crystal; case; functional; remark; result
protonolysis reaction MoO2I2(g) + HCOOH(g) → MoO2(HCOO)I(g) + HI(g); -; ωB97X-D3(BJ); -; "length of the newly formed Mo–O bond in the first product 2.14 Å; BO_Mayer(Mo–O) of the new bond in product 1 0.97; partial atomic charge (Hirshfeld) on Mo in product 1 0.88 e; H-I bond length in the second product (bond formed by the reaction) 1.61 Å; second-product Mayer bond order for the newly created H–I bond 0.99"
c-Si; nearest-neighbor S(Si)–C(i) pair, net spin 1 μB at charge +1 and 0 μB at charge 0; DD-r2SCAN; "the same atoms are lower as another defect; from an extrapolated curve; such barriers missed their lab check, and real ones can be far lower"; classical hole capture barrier at charge 0 from the configuration coordinate diagram 0.01 eV
the aqueous reaction HF + Si(OH)2(NHSiH3)(OP(O)(OH)2) → SiH3(NH2) + SiF(OH)2(OP(O)(OH)2); undissociated molecules at 1 mol/L in pure water, no explicit solvent; LC-ωPBE-D3(BJ)/SMD//B3LYP-D4; "checked against only a few measurements; the continuum hydrates HF too weakly"; reaction free energy at 25 °C -56.4 kJ/mol
C at the Σ5 (001) twist grain boundary in fcc Rh; 1.38 solute atoms per nm²; GGA-PBEsol; the same calculation in r2SCAN missed its lab check; segregation energy at the most stable site, relative to the most stable site in bulk Rh (negative = bound) -0.63 eV
otherwise H-covered Si0.75Ge0.25(001)-2×1; reaction Cl* + H* → HCl(g) (recombinative desorption) at the two atoms of one dimer (Si-Cl and Si-H), 2.41 nm² cell; ωB97M-V//r2SCAN+rVV10 with a CCSD(T) cluster correction; "r2SCAN+rVV10 missed its lab check on barriers; no saddle was found; one random arrangement of the alloy"; activation energy 3.01 eV
clean Si0.5Ge0.5(100) with the p(2×2) buckled-dimer reconstruction; recoil ejection of Ge from the surface, kick 50° from the outward normal at a random open azimuth to the Ge atom, which has 2 Ge-Ge and 1 Ge-Si bonds to the surface and is outermost, 1.22 nm² cell at 0 K, one trajectory after a recoil of 11.74 eV; r2SCAN molecular dynamics; -; "attractive force drawing Ge back to the surface after 153.13 fs 0.78 eV/Å; attractive force drawing Ge back to the surface after 193.26 fs 0.39 eV/Å"
SiF3CH3 on the Si-terminated C49-TiSi2(021) surface (a < c < b); -; rev-vdW-DF2; -; "C-H bond length of the adsorbed species 1.10 Å; C-Si bond length of the adsorbed species 1.83 Å; d_max(Si-F) within the adsorbate 1.60 Å"
H-decorated O vacancy near the interface of amorphous Al2O3 on amorphous In3GaZn2O8; 5.2 Å into the amorphous Al2O3 from interface 1; r²SCAN; "one site in one model; a nearby site is lower; a lower state of another sort isn't counted; a lower structure may be missing; the passivant doesn't stay bonded at the defect; includes a wider rearrangement of the stack; not checked against measurements"; ΔE_pass relative to H2 molecules, E_F at mid-gap of a-In3GaZn2O8 (negative = exothermic) -2.06 eV